{"compound": "diamond cubic Si", "system": "complex of a sulfur substitutional and an antimony substitutional, charge 0, spin 1/2, about C3v symmetry, nucleus: Sb with 3 Si at 2.54 Å, part of the defect, 3.87 Å from the atom with the most spin", "method": "HSE06", "remark": "the cell is far too small for this state; rough, as it's sensitive to the k-mesh; the isotropic part lacks core polarization", "principal component of the ¹²¹Sb hyperfine A tensor with the lowest absolute value [MHz]": 287, "¹²¹Sb HFC tensor principal value (intermediate in magnitude) [MHz]": 287, "antimony-121 hyperfine interaction principal value of greatest magnitude [MHz]": 291}